Calculated properties

LiNbO3-type ReLiO3 (11-20) surface, 5.1 Å film; AM05; vacuum work function: 3.68 eV
Fe4NbTi (space group F-43m); PBEsol; density of electronic states g(E) within roughly 0.4 eV on either side of the Fermi level: 1.308 states/eV per atom; near-EF spin polarization: -9.50 %; maximum spin magnetic moment on a single atom: 1.019 μ_B
Pd3Ni7 (space group C2/m), neutral Ni vacancy (site 4 of 4), 30-atom cell; PBEsol; mean outward displacement of first-shell atoms from the defect site: -0.020 Å; displacement d_max of the most displaced host atom: 0.111 Å
Mg2Ca6N (space group Fm-3m), neutral Ca self-interstitial, 36-atom cell; LDA; density of electronic states g(E) within roughly 0.4 eV on either side of the Fermi level: 0.807 states/eV per atom
H2CuSeO5 (space group P-1), neutral H vacancy (site 2 of 2), 36-atom cell; HSE06 (remark: doubtful); calculated widest gap in the density of states around EF: 1.716 eV
tetragonal lanthanum vanadate (space group I4_1/amd), Ca substitutional on La, 1 in 6; r²SCAN+rVV10; total spin moment per cell: 1 μ_B; maximum spin magnetic moment on a single atom: 0.064 μ_B
Mn2Pt3Co4 (space group C2/m); HSE06; calculated band gap: 0.00 eV
YLa2Mg5 (space group C2/m), Hf substitutional on Y, 1 in 4; PBEsol; lattice parameter a: 7.228 Å; lattice parameter b: 7.223 Å; lattice parameter c: 8.891 Å; average distance from the dopant site to its 8 nearest neighbors: 3.036 Å; volumetric strain based on volume per atom: -1.668 %
Ga2Te5 (space group Cmc21); r²SCAN+D3(BJ); average electron effective mass: 0.31 m₀
TiLa2MgO6 (space group C2/m), F substitutional on O (5-fold site), 1 in 18; r²SCAN+D3(BJ); total spin moment per cell: 1 μ_B; maximum spin magnetic moment on a single atom: 0.244 μ_B
A-site-ordered perovskite Cu3Fe4SrO12, neutral Fe vacancy, 40-atom cell; r2SCAN; density of electronic states g(E) within roughly 0.4 eV on either side of the Fermi level: 0.236 states/eV per atom; near-EF spin polarization: -42.71 %; total spin moment per cell: 22.27 μ_B; maximum spin magnetic moment on a single atom: 3.830 μ_B
β-zinc molybdate, vanadium substitutional on Zn, 1 in 4; HSE06; calculated widest gap in the density of states around EF: 2.323 eV; calculated E_LUMO − E_HOMO: 0.659 eV; total spin moment per cell: 3 μ_B; maximum spin magnetic moment on a single atom: 2.021 μ_B [measured: undoped ZnMoO4 (wolframite, P2/c): band gap 3.22 eV]
Zr2PS2 (space group R-3m), freestanding sheet, 1 layer; BEEF-vdW; calculated band gap: 0.00 eV
RhMoZr6 (100) surface (space group I4/mmm), 4.6 Å film; r²SCAN+D3(BJ)-ATM; density of electronic states g(E) within roughly 0.2 eV on either side of the Fermi level: 1.090 states/eV per atom
strontium zinc oxide (SrZnO2) (space group P3_121), (10-10) slab, 11.4 Å film; HISS; electron affinity: 1.68 eV
B2NP (11-20) surface (space group R3m), 5.8 Å film; r2SCAN; surface energy γ: -0.47 J/m²